Computed values

Within HSE06 with r2SCAN's spin-orbit shift, the 2D heterostructure ZrSeS/HfS3 is found to have a calculated lower sheet's gap of 1.937 eV and a calculated upper sheet's gap of 1.376 eV.

IrV/HfSiO4 was studied in r2SCAN with HSE06 band edges (remark: a learned potential made the glass; doubtful), where its hole barrier equals 4.276 eV.

a CoSi2(110)/VS4(010) junction was studied in r2SCAN+rVV10 (remark: this method failed a lab check: work of separation), where its work of separation equals 1.01 J/m².

amorphous Al0.5Sc0.5O1.29N0.14 on GaN was studied in dielectric-dependent PBE0 (remark: a learned potential made the glass), where its calculated insulator gap equals 5.752 eV.

Mo3Al on amorphous HfSiO4 was studied in r²SCAN (remark: a learned potential made the glass; this method failed a lab check: effective work function on HfO₂), where its effective work function equals 3.997 eV.

Within r2SCAN+rVV10, a W5Si3(100)/Sc2O3(100) junction is found to have a shortest distance across of 1.91 Å and an interface dipole of 2.46 eV.

Within r2SCAN+rVV10, a HfO2(011) (Pbca)/WN(0001) junction (remark: this method missed its lab check) is found to have a static permittivity of the film's bulk crystal along the normal of 19.6 and an electronic permittivity of the film's bulk crystal along the normal of 4.79.

Within r2SCAN+rVV10 with HSE06 band edges, Pnnm Pd2B(101) on I41/amd TiO2(101) (remark: this method failed a lab check: a barrier's change between two metals on one substrate) is found to have an electron barrier of 0.20 eV and a hole barrier of 3.39 eV.

ScAl3N4(010) [wurtzite (11-20)]/NiSi3P4(101) was studied in r2SCAN+rVV10 with HSE06 band edges, where its valence offset (film less substrate) equals -2.46 eV and its conduction offset (film less substrate) equals 1.66 eV.

Within r2SCAN+rVV10, the RuB2(210) (ruthenium diboride structure)/Ir(001) interface is found to have a work of separation of 4.44 J/m², a work of adhesion (at most twice the metal's surface energy) of 4.44 J/m², a contact angle of 76 degrees and a spacing of 1.23 Å.

Within r2SCAN with HSE06 band edges, crystalline W3Ti/HfO2, with 4.5 interfacial O atoms per nm² (remark: a learned potential made the glass; doubtful) is found to have a hole barrier of 3.931 eV.

Sc2Si2O7(010)/Ca3SnO(100) was studied in r2SCAN+rVV10 with HSE06 band edges, where its valence offset (film less substrate) equals -5.64 eV and its conduction offset (film less substrate) equals 0.51 eV.